Calculated properties

Calculations on an O atom (bonded to 1 In and 3 Zn at 1.99 to 2.27 Å) in a-In-Zn-O (cation ratio In:Zn = 1:2) (defect-free, melt-quenched sample 5) with HSE06 on r²SCAN geometries (remark: such values missed their lab check; a learned potential made the glass; the sign means little, as η is near 1) yield a quadrupole coupling C_Q of ¹⁷O of -4.01 MHz.